{"formula": "indium nitride (InN)", "sg": "P63mc, hexagonal", "case": "wurtzite structure, in tension along [0001], other stresses relaxed", "xc": "r²SCAN", "distance between the In-N neighbours that the load stretches most (at 18.8% tensile strain) [Å]": 2.580, "distance between the In-N neighbours that the load stretches most (at 20% tensile strain) [Å]": 2.665}